Calculated properties

When monoclinic YTaBr4Cl4 [P2] is calculated with PBE+D3(BJ), the average volume per atom is 30.6 Å³ per atom.
When the tetragonal hafnium oxide (100) surface (10.8 Å film) is calculated with HSE06@PBE, the ionization energy is 7.06 eV.
We ran PET-OMat-S (machine-learned potential) on hexagonal TiIn [P-6m2] and found that its ΔEf is -0.03 eV/atom.
Experiment gives bulk Si (Fd-3m) a smallest direct gap of 3.4 eV (300 K). When the silicon-I (001) surface (9.6 Å film, hydrogen-capped) is calculated with HSE06, the computed minimum direct band gap is 2.019 eV.
When Be2ZnCdO4 [Pm] is calculated with PBEsol, the ΔEf is -1.89 eV/atom.
When the tetragonal PbSnTe2 (110) surface [P4/mmm] (13.0 Å film) is calculated with PW91, the conduction band minimum below the vacuum level is 3.63 eV.
Measurements on the (110) surface of InSb (F-43m) find an electron affinity of 4.59 eV (single crystal, (110) face, photoelectric threshold minus gap). When the zinc-blende indium antimonide (110) surface (9.4 Å film) is calculated with PBE, the conduction band minimum below the vacuum level is 3.86 eV.
We ran rev-vdW-DF2 on a 2D sheet of tetragonal Fe2PBr [P4mm] (4 layers) and found that its magnetic moment is 1.12 Bohr magnetons per atom.